Calculated properties

PBE0-D3(BJ)//ωB97X-D3(BJ) run on gaseous triaz, name: the neutral radical of the 1,3-diisopropyltriazenido ligand (remark: not checked against measurements) finished: VIE = 8.15 eV, EA_v = 1.12 eV, negative-ion vertical detachment energy = 2.19 eV
CCSD(T)//ωB97X-D3(BJ) run on gaseous WF2Cl2, name: dichlorodifluorotungsten (remark: not checked against measurements) finished: VIE = 8.59 eV, adiabatic ionization energy = 8.22 eV, EA_v = 1.14 eV, electron affinity E(optimized neutral) − E(optimized anion) = 2.67 eV, negative-ion vertical detachment energy = 2.98 eV
B2GP-PLYP-D3(BJ)//ωB97X-D3(BJ) run on gaseous Ge(SH), name: (sulfanyl)germanium (remark: not checked against measurements) finished: VIE = 7.35 eV, adiabatic ionization energy = 7.30 eV, EA_v = 0.74 eV, electron affinity E(optimized neutral) − E(optimized anion) = 0.92 eV, negative-ion vertical detachment energy = 1.04 eV
r2SCAN-D4//ωB97X-D3(BJ) run on gaseous MoOCl(OMe), name: chloro(methoxo)oxomolybdenum (remark: not checked against measurements) finished: VIE = 8.29 eV, adiabatic ionization energy = 7.96 eV, EA_v = 1.19 eV, electron affinity E(optimized neutral) − E(optimized anion) = 1.35 eV, negative-ion vertical detachment energy = 1.48 eV
CCSD(T)//ωB97X-D3(BJ) run on gaseous GeMe3(NH2), name: aminotrimethylgermane (remark: not checked against measurements) finished: VIE = 9.16 eV, adiabatic ionization energy = 8.51 eV
ωB97M-V//ωB97X-D3(BJ) run on gaseous RuO2(OH), name: hydroxodioxoruthenium (remark: not checked against measurements; the double hybrid and the other functionals disagree) finished: VIE = 10.50 eV
B2GP-PLYP-D3(BJ)//ωB97X-D3(BJ) run on gaseous HfH(vinyl)3, name: hydridotrivinylhafnium (remark: not checked against measurements) finished: VIE = 9.49 eV, adiabatic ionisation potential (AIP) for forming the rearranged cation = 6.54 eV, adiabatic electron affinity (anion optimises to a rearranged structure) = 0.27 eV, vertical detachment energy of the rearranged negative ion = 0.47 eV
CCSD(T)//ωB97X-D3(BJ) run on gaseous AlOCl, name: chlorooxoaluminium (remark: not checked against measurements) finished: VIE = 10.31 eV, adiabatic ionization energy = 10.03 eV, EA_v = 0.93 eV, electron affinity E(optimized neutral) − E(optimized anion) = 1.66 eV, negative-ion vertical detachment energy = 2.41 eV